Computed values

Task: estimate the r2SCAN+rVV10 result for Pnma Pd3B(001) on F-43m GaP(110) (remark: this method failed a lab check: work of separation).
Answer: work of separation 1.98 J/m²

Task: estimate the r2SCAN+rVV10 result for P4/mbm Hf3Ge2(100) on P42/nmc ZrO2(001) (remark: this method failed a lab check: work of separation).
Answer: work of separation 2.07 J/m²

Task: estimate the r2SCAN+rVV10 result for Ga(010) on ZrC(001).
Answer: work of separation 2.16 J/m², work of adhesion (at most twice the metal's surface energy) 2.16 J/m² and spacing 2.07 Å

Task: estimate the r2SCAN+rVV10 result for the rhombohedral B(112̄0)/cubic HfO₂(110) interface.
Answer: work of separation 3.09 J/m², shortest distance across 1.43 Å and interface dipole 1.02 eV

Q: What does r2SCAN+rVV10 give for the rutile RuO₂(100)/monoclinic BaBiO₃(111) interface (remark: this method failed a lab check: work of separation)?
A: The work of separation is 1.53 J/m².

Q: What does r2SCAN+rVV10 give for the orthorhombic Cu₃Ge(001)/cubic TiN(100) interface?
A: The work of separation is 1.58 J/m², the shortest distance across is 2.03 Å and the contact potential is 1.68 eV.

Q: What does r2SCAN+rVV10 give for Tl(0001) on Ti-terminated PbTiO₃(100) (remark: this method failed a lab check: a work of adhesion's change between two substrates)?
A: The work of separation is 0.63 J/m², the work of adhesion (at most twice the metal's surface energy) is 0.63 J/m² and the contact angle is 70 degrees.

Q: What does r2SCAN+rVV10 give for the zircon-type YVO₄(100)/α-GaGeTe(0001) interface?
A: The work of separation is 0.29 J/m², the shortest distance across is 3.21 Å and the interface dipole is 0.03 eV.

Task: estimate the r2SCAN+rVV10 result for Pm-3m RuAl(110) on Fm-3m TbN(100) (remark: this method failed a lab check: work of separation).
Answer: work of separation 1.78 J/m²

Q: What does r2SCAN+rVV10 give for Fm-3m Pd(111) on P-3m1 Ta2C(01-11)?
A: The work of separation is 4.35 J/m², the shortest distance across is 2.27 Å and the contact potential is 0.76 eV.

Q: What does r2SCAN+rVV10 give for the cubic Nb₃Sn(110)/hexagonal AlN(112̄0) interface (remark: this method failed a lab check: work of separation)?
A: The work of separation is 3.28 J/m².

Task: estimate the r2SCAN+rVV10 result for the orthorhombic ZnSb(100)/tetragonal PbTiO₃(100) interface.
Answer: work of separation 0.37 J/m², shortest distance across 2.99 Å and interface dipole -0.58 eV

Task: estimate the r2SCAN+rVV10 result for P-6m2 TaN(10-10) on Pm-3m NbIr3(100).
Answer: work of separation 3.49 J/m², shortest distance across 2.04 Å and contact potential 0.43 eV

Task: estimate the r2SCAN+rVV10 result for Fm-3m LuS(100) on P63/mmc Mo2GaC(0001).
Answer: work of separation 2.57 J/m², shortest distance across 2.88 Å and contact potential -2.09 eV

Q: What does r2SCAN+rVV10 give for the orthorhombic SrH₂(001)/hexagonal MoS₂(0001) interface?
A: The work of separation is 0.38 J/m², the shortest distance across is 2.87 Å and the interface dipole is -0.46 eV.

Task: estimate the r2SCAN+rVV10 result for TiN(001) on Si-ended V3Si(111) (A15 structure).
Answer: work of separation 2.53 J/m², work of adhesion (at most twice the metal's surface energy) 2.53 J/m², contact angle 65 degrees and spacing 1.75 Å

Task: estimate the r2SCAN+rVV10 result for the trigonal Ag₂F(011̄1)/cubic BP(110) interface (remark: this method failed a lab check: work of separation).
Answer: work of separation 1.92 J/m²

Task: estimate the r2SCAN+rVV10 result for the β-PbF₂(111)/hexagonal WSe₂(0001) interface.
Answer: work of separation 0.30 J/m², shortest distance across 3.24 Å and interface dipole 0.08 eV

Q: What does r2SCAN+rVV10 give for the hexagonal YB₂(112̄0)/rhombohedral RbLaO₂(101̄4) interface (remark: this method failed a lab check: work of separation)?
A: The work of separation is 1.26 J/m².

Q: What does r2SCAN+rVV10 give for the trigonal TiSe₂(0001)/trigonal GaPO₄(0001) interface (remark: this method failed a lab check: work of separation)?
A: The work of separation is 0.36 J/m².

Q: What does r2SCAN+rVV10 give for the monoclinic NbAs₂(201̄)/cubic CdTe(110) interface (remark: this method failed a lab check: work of separation)?
A: The work of separation is 0.61 J/m².

Q: What does r2SCAN+rVV10 give for the tetragonal Ta₃B₂(110)/fcc Pt(111) interface?
A: The work of separation is 5.84 J/m², the shortest distance across is 2.48 Å and the contact potential is -0.88 eV.

Task: estimate the r2SCAN+rVV10 result for the β-WP₂(010)/orthorhombic Zr₃N₄(101) interface (remark: this method failed a lab check: work of separation).
Answer: work of separation 1.51 J/m²

Task: estimate the r2SCAN+rVV10 result for F-43m CdSe(110) on Fm-3m GeTe(100).
Answer: work of separation 0.47 J/m², shortest distance across 2.71 Å and interface dipole 0.34 eV